1. zinc-blende GaP (F-43m), As on Ga's site, net spin 0 μB at charge +2 and 1 μB at charge +1: hybrid DFT (HSE06) (remark: the same atoms are lower as another defect) mass-weighted displacement ΔQ between the charge states (+2/+1) 1.42 amu^½ Å, largest displacement of an atom between the charge states (+2/+1) 0.09 Å
2. freestanding (100)-oriented cubic fluorite CeO$_{2}$ (Fm-3m) film 4 cation layers thick, adsorbate-free: HSE06 on r2SCAN+rVV10 geometries (remark: this method missed its lab check; the k-mesh can miss a band edge) ionisation energy (from the bulk band edge, mean of both faces) 8.25 eV
3. Mo (Im-3m), H-O interstitial pair, supercell of 108 sites, pair distance 2.38 Å, 1 shared host neighbour, H with 4 and O with 4 neighbouring Mo: DFT (r2SCAN) (remark: not checked against measurements) binding energy (positive if they attract) 0.183 eV
4. (101) surface of α-cristobalite SiO$_{2}$ with 4.9 Q³ silanols/nm², band of the Si-O stretch of OH bonded to Si (mixed with the torsion of OH bonded to Si; 2 modes per cell) at the reacting site after the step O-H* + Hf(NEtMe)4 → O-Hf(NEtMe)3* + HNEtMe, cell area 1.6 nm²: r2SCAN+rVV10 (remark: not checked against measurements; the product may have lower forms) infrared intensity (per cell, field normal to the surface) 61 km/mol
5. RuCl2(CO)3 + 5/3 Al(CH3)3 → RuAl + 2/3 AlCl3 + 5/2 C2H6 + 3 CO, with RuAl solid and all other species gaseous: optB88-vdW//rev-vdW-DF2 (remark: this method missed its lab check, putting depositions too far uphill) electronic reaction energy -2.46 eV, reaction free energy with each gas at 1 bar (200 °C) -4.11 eV, reaction free energy with each gas at 1 bar (300 °C) -4.46 eV, reaction free energy with each gas at 1 bar (400 °C) -4.79 eV
6. single Co adatom on bare bixbyite In2O3(111), incl. any reaction with the surface: DFT (PBEsol) (remark: the same calculation in r2SCAN+rVV10 missed its lab check; it reacts with the surface, and a lower structure may well be missing) binding energy against the free atom (positive if bound) 4.22 eV
7. free-standing (101)-oriented anatase TiO$_{2}$ film (I41/amd, 6 cation layers thick), 2×1 supercell, non-passivated, 2 Lu_Ti and 1 V_O in each 39 Å² cell, dopants placed in the outermost cation layer: one-shot HSE06 on r2SCAN+rVV10 orbitals and geometries (remark: the same calculation in r2SCAN+rVV10 missed its lab check) segregation energy from the film's middle (negative if favorable) -0.056 eV per Lu
8. monoclinic HfO2 (P21/c), S on O's site next to interstitial Cu, charge +2, spin 1/2, on the O site with 3 Hf at a mean 2.08 Å, about C1 symmetry, nucleus: Hf with 7 O at 2.06 to 2.21 Å and 1 Cu at 2.61 Å, 2.61 Å from the atom with the most spin: r2SCAN on HSE06 geometries (remark: hardly checked against measurements for such a metal; the isotropic part lacks core polarization) isotropic ¹⁷⁷Hf hyperfine coupling a -4.84 MHz, axial ¹⁷⁷Hf hyperfine coupling b (A∥ = a + 2b) -0.24 MHz